the MgTaN₂(110) surface in P4/mmm, no. 123 (10.9 Å film) was studied in DFT-PBEsol, where its DOS near EF (about ±0.2 eV) equals 0.173 states/eV per atom.

Within DFT-r2SCAN, ZrTi₂N₃ in I4/mmm, no. 139 is found to have a DOS near EF (about ±0.2 eV) of 0.373 states/eV per atom.

Within DFT-r2SCAN, a (111) thin film of AuGa₂ (about 7 Å thick) is found to have a DOS near EF (about ±0.2 eV) of 0.396 states/eV per atom.

Within DFT-PBE, the TiSb₂(101) surface in I4/mcm, no. 140 (8.8 Å film) is found to have a DOS near EF (about ±0.2 eV) of 0.698 states/eV per atom.

Within WC, the (11-20) surface of CuAl in R-3m (4.1 Å film) is found to have a DOS near EF (about ±0.2 eV) of 0.615 states/eV per atom.

the HfTi₂N₂O(110) surface in I4mm, no. 107 (6.5 Å film) was studied in DFT-PBE, where its DOS near EF (about ±0.2 eV) equals 0.470 states/eV per atom.

The (100) surface of PtPdSi2 in Pmn21 (7.1 Å film) was studied in DFT-PBE, where its DOS near EF (about ±0.2 eV) equals 0.384 states/eV per atom.

the dhcp Al(0001) surface (6.9 Å film) was studied in PBE+D3 (remark: doubtful), where its DOS near EF (about ±0.2 eV) equals 0.314 states/eV per atom.